First-principles data

- palladium diphosphide [C2/c, No. 15], -2.4% uniaxial strain along [001]: HSE calculated band-gap energy 1.08 eV; vs experimental value: unstrained PdP2 (C2/c): band gap 0.65 eV